We ran HSE06 on Zr2N2O [No. 139] and found that its atomic volume is 17.6 Å^3/atom.

When the LiLa2ReO6(010) surface [No. 14] (5.7 Å thick) is calculated with r²SCAN+rVV10, the conduction band minimum below the vacuum level is 3.30 eV.

When a Sb substitutional on Te in ordered PbSe0.5Te0.5 [No. 31] (1/8 substitution) is calculated with LDA, the calculated gap between the highest occupied and lowest unoccupied levels is 0.000 eV.

We ran r²SCAN on a vanadium substitutional on Ge in GeO2 [No. 87] (8.33% V doping) and found that its lattice parameter along the a axis is 9.763 Å, its c-axis length is 2.875 Å, its average distance from the impurity site to the 6 nearest atoms is 1.926 Å and its relative change in volume per atom is 0.591 %.

We ran r²SCAN on BaAu2SnSeS3 [P1] and found that its CBM effective mass is 0.41 m_e.

We ran HSEsol on the (100) surface of CdZn4Se4Te [Imm2] (8.2 Å film) and found that its calculated band gap Eg is 2.36 eV.

We ran r²SCAN on a P substitutional on N (next to 1 Ti and 5 Zr) in ordered Zr0.75Ti0.25N [No. 2] (1/16 substitution) and found that its energy of substitution is 3.41 eV.

We ran PBEsol on a thin film exposing the (10-10) face of Pd4Cu3Ga2 (approximately 7 Å thick, indexed in the unit cell of the ordered structure) and found that its vacuum work function is 4.66 eV.

When GaSnTe [No. 12] is calculated with LDA, the DOS within ~0.4 eV of EF is 0.184 states/eV per atom.

When V2MoO6 [P42/mnm] is calculated with MACE-MPA-0 (machine-learned potential) (remark: doubtful: it relaxed to a cell whose proportions differ from the given one's by over 8%), the atomic volume is 11.0 Å^3/atom.

When the Ti3Nb2Al2(0001) surface [No. 166] (13.3 Å thick) is calculated with SCAN+rVV10, the specific surface energy is 2.77 J/m^2.

When a Co substitutional on Fe in FeGa3 [No. 136] (1/8 substitution) is calculated with PBEsol+DMFT, the largest screened d-shell local moment in the paramagnetic phase is 0.296 μB and the largest equal-time local magnetic moment of any d shell is 1.673 μB.